{"formula": "Ge6Si5C", "sg": "Pm, no. 6", "case": "neutral vacant Si site (site 1 of 5), 72-atom simulation cell", "xc": "r²SCAN", "remark": "doubtful: a label or description may not fit the structure that was computed", "density of states N(E) averaged over approximately EF ± 0.4 eV [states/eV per atom]": 0.113}
{"formula": "CoAg", "sg": "P3m1", "case": "(11-20) surface, 4.0 Å film", "xc": "HSE12", "calculated energy band gap [eV]": 0.0}
{"formula": "tantalum molybdenum oxide TaMoO4", "sg": "Cmmm, no. 65", "xc": "HSE06", "remark": "doubtful: it includes the strain energy of another functional's geometry", "E_form [eV per atom]": -2.2}
{"formula": "hafnium sulfide HfS", "sg": "I4_1md, no. 109", "case": "(110) face, film 11.9 angstroms in thickness", "xc": "r2SCAN+SOC", "remark": "doubtful: the gap is so narrow that the bands may be crossed or inverted", "calculated energy band gap [eV]": 0.0}
{"formula": "intermetallic Ba2AgIn3Sn4", "sg": "C222, no. 21", "case": "substitutional Ga impurity at the Sn site (site 1 of 3), on 1 of 12 sublattice sites", "xc": "optB88-vdW", "remark": "doubtful: it includes the strain energy of another functional's geometry", "ΔE_sub [eV]": -0.3}
{"formula": "intermetallic LaCu10In", "sg": "Pmmm, no. 47", "case": "neutral vacant Cu site (site 4 of 5), pure-element reservoirs, 24-atom supercell", "xc": "r²SCAN", "formation energy E_f [eV]": 0.5}
{"formula": "intermetallic LuY2Fe9", "sg": "R-3m, no. 166", "xc": "PBEsol+DMFT", "max. long-lived d moment (PM state) [μB]": 1.641, "max. instantaneous d moment [μB]": 2.311, "quasiparticle mass renormalisation": 3.451}
{"formula": "erbium iridium silicide ErIr2Si2", "sg": "I4/mmm, no. 139", "case": "substitutional Rh impurity at the Ir site, 10% Rh-doped", "xc": "PBEsol", "remark": "doubtful: the cells may be in different spin or electronic states, so their differences needn't come from the stated change", "density of states N(E) averaged over approximately EF ± 0.4 eV [states/eV per atom]": 1.084, "degree of spin polarisation around EF [%]": -71.54, "net magnetic moment of the simulation cell (spin only) [μB]": 12.73, "largest on-site spin moment [μB]": 2.566}
{"formula": "strontium calcium lanthanum telluride Sr2Ca3LaTe6", "sg": "C2/m, no. 12", "case": "substitutional K impurity at the Sr site, on 1 of 6 sublattice sites", "xc": "SG4", "density of states N(E) averaged over approximately EF ± 0.4 eV [states/eV per atom]": 0.223}
{"formula": "Ca3PClBr2", "sg": "P4/mmm", "xc": "PBEsol", "E_form [eV per atom]": -1.9}
{"formula": "In3Al5PAs7", "sg": "Pm, no. 6", "case": "neutral vacant In site (site 2 of 3), 32-atom simulation cell", "xc": "DD-r2SCANH", "remark": "doubtful", "net magnetic moment of the simulation cell (spin only) [μB]": 0.500, "largest on-site spin moment [μB]": 0.125}
{"formula": "Hf3ZrS2Se6", "case": "neutral vacant Hf site (site 3 of 3) in a sheet, pure-element reservoirs, 36-atom supercell", "xc": "HSE06", "remark": "doubtful: it includes the strain energy of another functional's geometry", "formation energy E_f [eV]": 6.9}